First-principles data

Al7GaLa8O24 [Pm-3m, #221] | DFT (r2SCAN) | La-site Vzz: 0.81 ×10²¹ V/m² | La quadrupolar asymmetry parameter ηQ: 0.00 | modulus of the lanthanum nuclear quadrupole coupling e²Qq/h: 4.03 MHz | highest ν_NQR(La): 0.863 MHz | Ga-site Vzz: 0.00 ×10²¹ V/m²
LiNaO2 [P63/mmc, #194] | DFT (r2SCAN) | nearest-neighbour O–O distance: 1.51 Å | shortest Li–O bond length: 2.04 Å | shortest Na–O bond length: 2.36 Å
IrRh2FeO8 [Cmmm, #65] | r2SCAN+U | average atomic basin volume of iron from Bader analysis: 7.4 Å3 | average atomic basin volume of rhodium from Bader analysis: 10.8 Å3 | average atomic basin volume of iridium from Bader analysis: 11.3 Å3 | average atomic basin volume of oxygen from Bader analysis: 10.7 Å3
Y2CaSrS4 [P2/m, #10] | DFT (r2SCAN) | density of states at the Fermi energy: 0.34 per eV per atom